Computed values

Formula; Theory; Remark; ΔE_diss(0 K) [eV]
gas-phase dissociation RuMe2 → RuMe + CH3; CCSD(T)//ωB97X-D3(BJ); not checked against measurements; 2.33
the gas-phase dissociation Ti(allyl)Cl3 → Ti(allyl)Cl2 + Cl; r2SCAN-D4//ωB97X-D3(BJ); not checked against measurements; 3.69